[r2SCAN on r2SCAN+rVV10 geometries] free-standing (001) slab of polar orthorhombic (Pca21) HfO2 with 6 cation layers, polarization along c, per 26 Å² cell: 1 H2O on each side, 1 H⁺ removed from the positive side and added to the negative side (remark: not checked against measurements): surface formation energy (mean of both faces, relative to the crystal and free H2O at 0 K) = 0.76 J m-2, energy measured from the monoclinic (P21/c) bulk and a reservoir of free H2O at 0 K = 268.9 meV per cation, ΔE_bulk of the parent phase relative to the m-phase (P21/c) = 61.7 meV per cation
[RPBE on rescaled r2SCAN geometries] MoP in P-6m2, free-standing 1.12 nm thick (10-10) film, 8 atomic layers, unlike faces with the top one P-terminated, with 9.7 Cl atoms/nm² adsorbed in an ordered layer on the top face, 300 K, current along [1-210] (remark: not checked against measurements; the adsorbed atoms are so close that they probably repel and overlap): ballistic conductance per unit width = 7.74 G₀/nm, specific ballistic conductance Gb/A = 0.531 ×10¹⁵ S/m², specific ballistic conductance (G/A) divided by its bulk value = 0.880, conductivity normalised by its bulk value at the same constant τ = 0.603, ballistic conductance relative to the clean film along the same crystal direction = 0.948
[HISS] interstitial H near the Si(001)/Si3N4 interface, 2.1 Å into the Si from interface 1, bonded to 1 Si at charge +1, bonded to 1 Si at charge -1, Fermi level at the VBM of Si, against H2 molecules (remark: one site in one model; its depth differs with its charge; not checked against measurements): ΔHf (q = +1) = -0.12 eV
[PBEsol] bcc iron, iron vacancy migration, path: a nearest-neighbour hop: activation barrier for hopping = 0.67 eV
[r2SCAN] alpha-gallium nitride, Au_i, most stable geometry for each charge state (remark: one charge would lose its carrier to a band; not checked against measurements): ε(2+/+) − Ev = -0.41 eV, ∂(ε(+2/+1) − E_VBM)/∂P = -11 meV/GPa, pressure coefficient of the depth of the (+2/+1) charge transition level below the conduction band edge = 47 meV/GPa
[HSE06 ΔSCF on r2SCAN geometries] amorphous In-Ga oxide (In:Ga = 1:2), Ga atom (neighbours O at 1.81, 1.84, 1.87 and 1.87 Å; nearest metal Ga at 3.10 Å; 3.6 Å from the defect) at an O vacancy (charge +2; the missing O was bonded to 1 In and 2 Ga; nearest metals Ga at 1.8 Å, Ga at 2.2 Å, In at 2.7 Å, Ga at 3.5 Å and Ga at 3.5 Å) (remark: not checked against measurements; a learned potential made the glass; includes a lasting rearrangement of the glass; without the cell's charged background, about 0.2 eV higher per unit of positive charge): ΔEB(Ga 2p) with respect to the pristine-film Ga average = -0.42 eV
[rev-vdW-DF2] Ru in place of one Si atom 2.7 Å below the Si-terminated hexagonal MoSi2(10-11) surface (remark: this method missed its lab check on pure metals): substitution energy of Ru for Si relative to bulk Ru and bulk Si = 1.47 eV, E_segr from a like site at 4.5 Å depth to this site (negative if exothermic) = -0.63 eV
[ωB97M-V//ωB97X-D3(BJ)] gas-phase dissociative ionization e⁻ + SnMe3(GeH3) → SnMe3 + GeH3⁺ + 2 e⁻ (remark: not checked against measurements): thermodynamic threshold (T = 0 K) = 10.66 eV
[r2SCAN+rVV10//rev-vdW-DF2] CH3C(O)CC(CH3)O* → CH3CCC(CH3)O* + O* step on ruthenium/silicon-terminated CsCl-type RuSi(110) (remark: the same calculation in rev-vdW-DF2 missed its lab check): activation barrier relative to the adsorbed reactant = 0.92 eV
[r2SCAN-D4/SMD//B3LYP-D4 with no outer waters] aqueous conversion of [Zn(C4H4O4)(H2O)5] (octahedral, singlet, ligand bound by 1 carboxyl O) to [Zn(C4H4O4)(H2O)4] (octahedral, singlet, ligand bound by 2 carboxyl O), balanced by liquid water; ligand, in any protonation state: succinate (remark: not checked against measurements): standard Gibbs energy change (ΔG°, 25 °C) = 1.7 kJ/mol
[ωB97M-V without VV10//ωB97X-D3(BJ)] gaseous AuMe2, name: dimethylgold: dipole moment = 0.14 D
[r2SCAN] tantalum in Im-3m, No. 229, [100] tensile deformation with full transverse and shear relaxation: length of the most stretched Ta–Ta bond at 12.5% tensile strain = 3.716 Å, length of the most stretched Ta–Ta bond at 15% tensile strain = 3.798 Å, length of the most stretched Ta–Ta bond at 16.4% tensile strain = 3.845 Å, length of the most stretched Ta–Ta bond at 17.5% tensile strain = 3.881 Å, length of the most stretched Ta–Ta bond at 18.1% tensile strain = 3.901 Å, length of the most stretched Ta–Ta bond at 18.8% tensile strain = 3.922 Å